First-principles data

Calculations on CuO₂F (Pmn2₁) with r²SCAN yield a spacing between the uppermost valence band and the next one of like spin of 0.15 eV.